Calculated properties

* V(100) substrate with a pseudomorphic Hf coating: r²SCAN+rVV10 biaxial misfit strain (positive if stretched) (against fcc (100) at the same volume per atom) -5.5 %
* Pd(100) substrate with a pseudomorphic Cu coating: r²SCAN+rVV10 biaxial misfit strain (positive if stretched) (against its own fcc (100)) 9.3 %, biaxial misfit strain (positive if stretched) (against bcc (100) at the same volume per atom) -2.7 %
* pseudomorphic Ru on single-layer WS2: r²SCAN+rVV10 biaxial misfit strain (positive if stretched) (against its own hcp (0001)) 17.6 %
* Ti(0001) substrate with a pseudomorphic Ru coating: r²SCAN+rVV10 biaxial misfit strain (positive if stretched) (against its own hcp (0001)) 8.6 %